Fe2Al [P-3m1, No. 164] was studied in LDA, where its magnetocrystalline anisotropy energy density (positive for an easy axis) equals -1.016 MJ/m³, its M_orb for the most magnetic atomic species equals 0.037 μ_B, its Hill-averaged Poisson ratio equals 0.301, its longitudinal acoustic velocity (polycrystalline average) equals 6.646 km s⁻¹, its transverse elastic wave velocity in the polycrystal equals 3.549 km s⁻¹ and its Debye temperature from elastic wave velocities equals 526.1 K.

ordered Mg2.5Zn0.5Ga2 (110) [P4/mmm, No. 123] (9.3 Å thick layer) was studied in HISS (remark: doubtful: it includes the strain energy of another functional's geometry), where its surface formation energy equals 0.65 J/m2.

A Zn atom occupying an Al lattice site in L12 titanium trialuminide (1 out of 24) was studied in r2SCAN, where its lattice constant a equals 3.951 Å, its average distance from the impurity site to the 12 nearest atoms equals 2.788 Å and its ΔV_atom/V_atom equals -0.376 %.

A Ca atom occupying a Nb lattice site in fergusonite yttrium niobate (1 out of 8) was studied in r2SCAN, where its total spin moment per cell equals 3 μ_B and its maximum site-projected spin moment equals 0.741 μ_B.

Au substituting for In in chalcopyrite AgInS2 [I-42d] (1 in 8) was studied in PET-OMat-S (machine-learned potential), where its ΔE_sub equals 2.60 eV.

Within r2SCAN, Mn2GaGe (110) [I4mm, No. 107] (3.8 Å thick layer) is found to have a surface formation energy of 1.11 J/m2.

TaPd8 (100) [I4/mmm, No. 139] (16.5 Å thick layer) was studied in PBEsol, where its calculated E_gap equals 0.00 eV.

Fe2Ni9Cu [P4/mmm, No. 123] was studied in PBEsol, where its lattice constant a equals 3.488 Å and its c equals 10.44 Å.